Crystal & Symmetry & Case & Method & Remark & Result & experiment \\
\hline
AgSbS$_{2}$ & No. 47 & - & GGA-PBE & doubtful: it includes the strain energy of another functional's geometry & energy of formation 0.01 eV per atom & AgSbS2 (phase not stated): formation enthalpy -103 kJ/mol, or -0.267 eV/atom (298 K, EMF) \\
wurtzite MgTe & - & (0001) in-plane biaxial strain of -3.6%, no out-of-plane cell relaxation & GGA-PBEsol & - & mean distance to the nearest neighbour 2.719 Å; shortest distance from Mg to its first shell of neighbours 2.719 Å; longest distance from Mg to its first shell of neighbours 2.733 Å & - \\
Al6N5As & P3m1 & - & GGA-PBEsol & - & density of states within about 0.4 eV of the Fermi level 0.103 states/eV per atom & - \\
ordered Ge$_{0.125}$Si$_{0.875}$ & No. 25 & at a pressure of 2 GPa & PET-OMat-S (machine-learned potential) & without LO-TO splitting & top optical phonon 509 cm⁻¹ & - \\
Au2Pb & Fd-3m & +2% biaxial strain in the (001) plane & r²SCAN & - & mean in-plane stress, positive in tension 1.301 GPa & - \\
monoclinic LiBO$_{2}$ & - & uniaxially strained by -0.75% along [001] & GGA-PBEsol & - & energy relative to the unstrained cell 0.179 meV/atom; uniaxial stress, positive in tension -0.298 GPa & - \\
CdTiO2Se & P4/mmm & - & GGA-PBEsol & - & volume 15.5 Å³ per atom & - \\
Pb3PtS8 & R-3m & - & PET-MAD-S 1.6 (machine-learned potential) & - & energy of formation -0.22 eV per atom & - \\
CrN & No. 139 & (001) biaxial strain, ε = +1.2% & DFT-LDA & doubtful: the average over energy may be far from the value at the Fermi level itself, and can even change the other way & density of states within about 0.4 eV of the Fermi level 0.783 states/eV per atom & - \\
WSSe & - & nanosheet, uniaxial strain of +2% in the sheet plane, transverse to the shortest primitive vector & GFN1-xTB (tight binding) & without LO-TO splitting & top optical phonon 408 cm⁻¹ & - \\
ordered In$_{0.5}$Al$_{0.5}$P & No. 156 & uniaxially strained by +2% along [1-100] & GGA-PBEsol & - & theoretical smallest direct gap 1.180 eV & In0.5Al0.5P (alloy, F-43m): smallest direct gap 2.61 eV (film, 6e+17 carriers per cm³, p-type cladding layer in laser structure, photoreflectance) \\
PbZnTe$_{2}$ & No. 115 & - & LAK & - & theoretical smallest direct gap 1.673 eV & - \\